Simulation summary

Calculations on Li3Hf4Ni4In3Sn in R3m with HSE yield a calculated band gap of 0.6 eV.

With HSE, we obtain for ordered Ba₀.₅Sr₀.₅O in Fd3̄m a calculated band gap of 3.8 eV.

With r2SCANh, we obtain for KBiNb4O4F16 in Pnn2 a calculated band gap of 5.8 eV.

With r2SCAN+U, we obtain for HgNiO₃ in R3̄ a calculated band gap of 1.1 eV.